- tetragonal MgIrLi2 in #139: DFT (PBEsol) lowest zone-centre optic mode frequency (negative when imaginary) 133.2 cm⁻¹
- rhombohedral ZnAlNSe in #160: DFT (PBEsol) lowest zone-centre optic mode frequency (negative when imaginary) 94.63 cm⁻¹